Simulation summary

CH3CH(CH3)OH(ad) → CH3CH(CH3)O(ad) + H(ad) on EtCp/Rh(111) (EtCp precoverage 1.9 × 10¹⁴ cm⁻²), 1.57 nm² cell / harmonic transition-state theory on rev-vdW-DF2 (remark: this method missed its lab check on clean surfaces' barriers; any barrier to entering the layer is left out; may be too fast, as any rise to the separated fragments isn't counted) / log10 of the reactive uptake coefficient at 300 °C, excluding site blocking by the layer: -2.2
elementary step CH3CH2I* ⟶ C2H5* + I* on a Ru(0001) surface precovered with 4-isopropyltoluene at 0.6 nm⁻², 1.59 nm² cell, cymene: p-cymene / harmonic transition-state theory on RPBE//rev-vdW-DF2 (remark: any barrier to entering the layer is left out) / log10 of the reactive uptake coefficient at 300 °C, excluding site blocking by the layer: -6.1